Calculated properties

We ran r2SCAN+rVV10 on the etch step (*Si)SiHCl2 + HF(g) → *SiH + SiHCl2F(g) (HF breaking the last Si-Si back bond) on H-terminated Si(111) (one H per surface Si atom) (1.15 nm² cell) and found that its equilibrium length of the product's new Si-H bond is 1.50 Å.
When gaseous ZnEt(SiMe3)⁺ (doublet, cation of: ethyl(trimethylsilyl)zinc) is calculated with ωB97X-D3(BJ), the E_ZPE is 4.778 eV.
We ran a collision-limit estimate on ωB97M-V//PBE0-D3(BJ) on the gas-phase reaction [Zn(OEt)2]2 → 2 Zn(OEt)2 (remark: not checked against measurements) and found that its log10 k_∞ (s⁻¹), upper bound, 200 °C is 0.5, its log10 k_∞ (s⁻¹), upper bound, 300 °C is 3.8 and its log10 k_∞ (s⁻¹), upper bound, 400 °C is 6.2.
We ran r2SCAN with HSE06 band edges on N-site S in sinoite (Si2ON2) (in the growth that favours it most, with chemical potentials relative to the elements of -1.14 eV for S and -2.3 eV for N) (remark: not converged with the cell's size; not checked against measurements) and found that its defect formation energy at the valence band maximum (q = +1) is -0.69 eV, its defect formation energy at the valence band maximum (q = 0) is 4.42 eV, its defect formation energy at the valence band maximum (q = -1) is 8.62 eV, its defect formation energy at the valence band maximum (q = -2) is 14.21 eV and its E_form (E_F at midgap) is 2.61 eV.
We ran one-shot HSE06 on r2SCAN+rVV10 orbitals and geometries on a free-standing (100) film of 8 cation layers cut from tetragonal (P42/nmc) ZrO2 (indexed on a 3.6 × 3.6 × 5.2 Å cell, with 4 H2O taken up on each face per 37 Å² cell) (remark: the same calculation in r2SCAN+rVV10 missed its lab check; rough, as the bare film leaves this phase) and found that its binding energy per adsorbed H2O relative to the pristine film (negative for favorable binding) is -0.891 eV.
We ran HSE06 on r2SCAN geometries on an O atom (neighbours Ga at 1.86 Å (which has 3 O), Ga at 1.92 Å (4 O), In at 2.19 Å (5 O); H at 2.24 Å; 1.88 Å from the defect) at an O vacancy holding one H (charge 0; as H on metal; the missing O was bonded to 3 Ga; nearest metals Ga at 1.9 Å, Ga at 1.9 Å, Ga at 2.5 Å, Ga at 3.3 Å and Ga at 3.3 Å) in amorphous mixed oxide of indium, gallium and zinc in the atomic proportions 1:3:2 (remark: not checked against measurements; a learned potential made the glass; this form is never the stable one in HSE06) and found that its ¹⁷O isotropic hyperfine coupling constant is -74.3 MHz, its ¹⁷O hyperfine coupling A_xx (smallest-magnitude principal value) is -62.5 MHz, its intermediate-magnitude principal value of the ¹⁷O hyperfine tensor is -63.6 MHz and its principal value of A(¹⁷O) with the largest magnitude is -96.9 MHz.
When a Zn atom (bonded to 4 O at 1.88 to 1.99 Å) in amorphous mixed oxide of indium, gallium and zinc in the atomic proportions 1:1:4 (defect-free, quenched sample 4) is calculated with LAK on r2SCAN geometries (remark: such values missed their lab check; a learned potential made the glass), the ⁶⁷Zn NMR quadrupolar coupling parameter C_Q is 14.4 MHz.
We ran optB88-vdW//rev-vdW-DF2 on the reaction AlH2(N(CH3)2)* → AlH2* + N(CH3)2* on Al-terminated Al3Ta(110) (remark: the same calculation in rev-vdW-DF2 missed its lab check) and found that its activation energy from the adsorbed reactant is 1.00 eV and its TS energy vs. gas-phase reactant is -1.43 eV.
When wurtzite AlN with Sc on 27.1% of the cation sites ((0001) film at +1% biaxial strain, one quasi-random Al35Sc13N48 cell) is calculated with r2SCAN+rVV10 (remark: this method missed its lab check), the electromechanical coupling coefficient k_t² is 21.4 %.
We ran PBE0-D3(BJ)//ωB97X-D3(BJ) on the gas-phase dissociative electron attachment e⁻ + Zr(OMe)3(SMe) → Zr(OMe)2(SMe) + OCH3⁻ (remark: not checked against measurements) and found that its 0 K thermochemical limit for the reaction is 3.34 eV.
When the first reaction intermediate formed when the OH⁻ ion cleaves the Ge-Sn bond of Ge(OH)3-SnH3 (a model cluster for GeSn) in aqueous solution (3 further explicit waters, etchant at 1 mol/L, associative path; at this point: adduct) is calculated with B3LYP-D4/C-PCM, the Ge–Sn(leaving group) distance is 2.635 Å.
When the reaction Hf(OtBu)4 → C16H35HfO4* + H* (by C-H scission; Hf(OtBu)4 = tetrakis(tert-butoxo)hafnium) at a full inhibitor layer of butylphosphonic acid (bound by BuPO3H2 → PC4H10O3* + ½ H2; 5.4 per nm²) on W(110) (clean surface) (1.48 nm² cell) is calculated with rev-vdW-DF2//r2SCAN+rVV10 (remark: not checked against measurements; a surface atom is drawn up, over an unknown barrier; from a constrained structure, not a true saddle), the ΔE_TS (vs. separated reactants) is 7.61 eV, the transition-state energy relative to the adsorbed state is 8.35 eV and the inhibitor-induced shift in transition-state energy (inhibited minus uninhibited surface, each at its best site) is 9.84 eV.